We ran LAK + Landauer transport on Ta solute at the (20-21)[1-210] STGB in hcp Ru (substituting for Ru, 1.39 solute atoms per nm²) (remark: the same calculation in r2SCAN missed its lab check on pure metals' clean boundaries; may not be converged) and found that its RA_doped − RA_clean is 0.077 fΩ m², its specific resistance is 0.544 fΩ m², its mean electron reflectivity is 45.0 % and its area-normalised Landauer conductance, G/A is 0.8274 ×10¹⁵ S/m².

When Ag at the Σ9 (221)[1-10] symmetric tilt grain boundary in fcc Cu (substituting for Cu, 5.21 solute atoms per nm²) is calculated with r2SCAN + Landauer transport (remark: this method missed its lab check on pure metals' clean boundaries; the solute changed the boundary's structure), the RA_doped − RA_clean is -0.026 fΩ m², the specific resistance is 0.222 fΩ m², the mean electron reflectivity is 20.2 % and the area-normalised Landauer conductance, G/A is 0.9093 ×10¹⁵ S/m².

When Cl at the Σ9 (221)[1-10] symmetric tilt grain boundary in fcc Ir (substituting for Ir, 1.13 solute atoms per nm²) is calculated with r2SCAN + Landauer transport (remark: this method missed its lab check on pure metals' clean boundaries; may not be converged), the RA_doped − RA_clean is 0.047 fΩ m², the specific resistance is 0.681 fΩ m², the mean electron reflectivity is 57.1 % and the area-normalised Landauer conductance, G/A is 0.8389 ×10¹⁵ S/m².

We ran r2SCAN + Landauer transport on S substituting for Al at the Σ3 (112)[1-10] symmetric tilt grain boundary in CsCl-type RuAl (1.15 solute atoms per nm²) (remark: this method missed its lab check on pure metals' clean boundaries; may not be converged) and found that its RA_doped − RA_clean is 0.026 fΩ m², its specific resistance is 0.681 fΩ m², its mean electron reflectivity is 48.1 % and its area-normalised Landauer conductance, G/A is 0.7061 ×10¹⁵ S/m².

We ran LAK + Landauer transport on N at the grain boundary of a Σ3 (110) twist bicrystal of bcc Mo (interstitial, 4.75 solute atoms per nm²) (remark: the same calculation in r2SCAN missed its lab check on pure metals' clean boundaries; may not be converged) and found that its RA_doped − RA_clean is 0.212 fΩ m², its specific resistance is 1.00 fΩ m², its mean electron reflectivity is 52.7 % and its area-normalised Landauer conductance, G/A is 0.5256 ×10¹⁵ S/m².

We ran r2SCAN + Landauer transport on Ru substituting for Si at the Σ11 (113)[1-10] symmetric tilt grain boundary in fluorite CoSi2 (2.13 solute atoms per nm²) (remark: this method missed its lab check on pure metals' clean boundaries; may not be converged) and found that its RA_doped − RA_clean is -0.030 fΩ m², its specific resistance is 1.96 fΩ m², its mean electron reflectivity is 61.1 % and its area-normalised Landauer conductance, G/A is 0.3118 ×10¹⁵ S/m².

When Mo substituting for Ni at the Σ3 (112)[1-10] symmetric tilt grain boundary in CsCl-type NiAl (1.24 solute atoms per nm²) is calculated with r2SCAN + Landauer transport (remark: this method missed its lab check on pure metals' clean boundaries; may not be converged), the RA_doped − RA_clean is 0.323 fΩ m², the specific resistance is 0.614 fΩ m², the mean electron reflectivity is 39.1 % and the area-normalised Landauer conductance, G/A is 0.6371 ×10¹⁵ S/m².

When the O interstitial at the (112)[1-10] symmetric tilt GB of θ-CuAl2 (1.21 solute atoms per nm²) is calculated with PBEsol + Landauer transport (remark: the same calculation in r2SCAN missed its lab check on pure metals' clean boundaries; may include another fault beside the boundary; a lower structure may exist; may not be converged), the RA_doped − RA_clean is 0.122 fΩ m², the specific resistance is 0.637 fΩ m², the mean electron reflectivity is 39.6 % and the area-normalised Landauer conductance, G/A is 0.6211 ×10¹⁵ S/m².

We ran PBEsol + Landauer transport on the fcc Rh Σ11 (113)[1-10] symmetric tilt GB with Si at the boundary (substituting for Rh, 8.35 solute atoms per nm²) (remark: the same calculation in r2SCAN missed its lab check on pure metals' clean boundaries; the solute changed the boundary's structure; may not be converged) and found that its RA_doped − RA_clean is 0.33 fΩ m², its specific resistance is 0.531 fΩ m², its mean electron reflectivity is 55.4 % and its area-normalised Landauer conductance, G/A is 1.044 ×10¹⁵ S/m².

We ran LAK + Landauer transport on the C interstitial at the Σ5 (310)[001] symmetric tilt GB of L12 Al3Sc (0.95 solute atoms per nm²) (remark: the same calculation in r2SCAN missed its lab check on pure metals' clean boundaries; may not be converged) and found that its RA_doped − RA_clean is 0.2 fΩ m², its specific resistance is 2.01 fΩ m², its mean electron reflectivity is 53.7 % and its area-normalised Landauer conductance, G/A is 0.2675 ×10¹⁵ S/m².

We ran r2SCAN + Landauer transport on P replacing Ti at the (113) twin boundary of C54-type TiSi2 (2.79 solute atoms per nm², with a the shortest axis and c the longest) (remark: this method missed its lab check on pure metals' clean boundaries; may not be converged) and found that its RA_doped − RA_clean is 0.73 fΩ m², its specific resistance is 2.40 fΩ m², its mean electron reflectivity is 59.0 % and its area-normalised Landauer conductance, G/A is 0.2460 ×10¹⁵ S/m².